We ran DFT-r2SCAN on Sb substituting for Si at the coincidence interface of Si-terminated CoSi2(111) with Ti(0001) (one solute atom per 0.86 nm², matched at 7:12 surface cells, rotated by 10.9°, Ti strained by -2.2% and -2.2%) (remark: not checked against measurements; an idealized interface, with no sites tried inside the Ti; the partner has distorted; the host has moments that may be an artifact; the interface was relaxed in a higher electronic state) and found that its solute segregation energy to the energetically preferred site from a substitutional site in bulk CoSi2 (negative if bound) is -0.55 eV.